Calculated properties

formula & space group & system & functional & remark & cell volume per atom [Å^3/atom] \\
\hline
Ga$_2$NAs & #156 & ε$_{biax}$ = +0.5% in the (0001) plane & DFT-LDA & - & 16.3 \\
Al$_3$Fe$_2$Ca & #123 & - & DFT-LDA & doubtful: it relaxed to a cell whose proportions differ from the given one's by over 8% & 14.4 \\